Computed values

We ran r2SCAN molecular dynamics on a recoiling N atom in Si3N4 (β-Si3N4 structure, off the threefold axes, bonded to 3 Si, 182-atom cell at 0 K, kicked along [-0.5 1 -0.5 -0.02], 62° from pointing at a bonded neighbour, on a line that passes 0.0 Å from the N atom 4.8 Å ahead) (remark: not checked against measurements; from the kinematics of one head-on collision with a free atom) and found that its minimum H ion energy to give the threshold recoil (for any lasting damage) is 113 eV, its minimum He ion energy to give the threshold recoil (for any lasting damage) is 41.1 eV, its minimum B ion energy to give the threshold recoil (for any lasting damage) is 28.9 eV, its minimum F ion energy to give the threshold recoil (for any lasting damage) is 29.1 eV, its minimum Ar ion energy to give the threshold recoil (for any lasting damage) is 36.9 eV and its minimum As ion energy to give the threshold recoil (for any lasting damage) is 53.5 eV. When the Si PKA in Si (elemental silicon) in Fd-3m (bonded to 4 Si, 144-atom cell at 0 K, kicked along [-0.33 -0.95 -1], 49° from pointing at a bonded neighbour, on a line that passes 0.9 Å from the Si atom 3.7 Å ahead) is calculated with r2SCAN molecular dynamics (remark: not checked against measurements; may be too low, as the damage wasn't relaxed; from the kinematics of one head-on collision with a free atom), the minimum H ion energy to give the threshold recoil (for any lasting damage) is 85.2 eV, the minimum He ion energy to give the threshold recoil (for any lasting damage) is 26.1 eV, the minimum B ion energy to give the threshold recoil (for any lasting damage) is 14.2 eV, the minimum F ion energy to give the threshold recoil (for any lasting damage) is 11.8 eV, the minimum Ar ion energy to give the threshold recoil (for any lasting damage) is 11.8 eV and the minimum As ion energy to give the threshold recoil (for any lasting damage) is 14.4 eV.